Simulation summary

* tetragonal Ga3Ge2 (space group No. 127): optB88-vdW (remark: doubtful: it includes the strain energy of another functional's geometry) formation energy 0.19 eV per atom
* CsInSe3 (space group P21/c): PBEsol formation energy -0.70 eV per atom
* MgTaNbO6 (space group P-421m): LAK (remark: doubtful: it includes the strain energy of another functional's geometry) formation energy -3.08 eV per atom
* cubic perovskite calcium zirconium trioxide: LAK formation energy -3.46 eV per atom; vs experiment: CaZrO3 (Pnma): formation enthalpy -1766.9 kJ/mol (298 K)
* hexagonal CaCdAsI (space group No. 187): SCAN formation energy -0.72 eV per atom
* HfNbS4 (space group P-4m2): MACE-MPA-0 (machine-learned potential) formation energy -0.95 eV per atom
* trigonal Mg4As2S (space group No. 156), P3m1 atomic arrangement with 25% mixed pairs: r2SCAN (remark: doubtful: it includes the strain energy of another functional's geometry) formation energy -0.71 eV per atom
* orthorhombic SnWO5 (space group No. 38): r2SCAN (remark: doubtful: it includes the strain energy of another functional's geometry) formation energy -1.93 eV per atom
* rhombohedral Sc6InN7 (space group No. 166): optB88-vdW (remark: doubtful: it includes the strain energy of another functional's geometry) formation energy -2.06 eV per atom
* rhombohedral Li8HfO6 (space group No. 148): revTPSS (remark: doubtful: it includes the strain energy of another functional's geometry) formation energy -2.28 eV per atom
* hexagonal Mg2Bi (space group No. 191): PET-OMat-S (machine-learned potential) formation energy 0.07 eV per atom
* rutile tin(IV) oxide: PBE+D3 (remark: doubtful: it includes the strain energy of another functional's geometry) formation energy -1.73 eV per atom; vs experiment: formation enthalpy -580.7 kJ/mol (tetragonal, 298 K)
* trigonal Ca3P2As4Cl4 (space group No. 156): LDA (remark: doubtful: it includes the strain energy of another functional's geometry) formation energy -0.83 eV per atom
* orthorhombic ordered Hf0.25Zr0.25Ti0.5N (space group No. 47): PBE formation energy -1.70 eV per atom
* tetragonal NdNi2Sn2 (space group No. 129): PBE formation energy -0.53 eV per atom
* tetragonal SrVBi2 (space group No. 139): PBE (remark: doubtful: it includes the strain energy of another functional's geometry) formation energy -0.27 eV per atom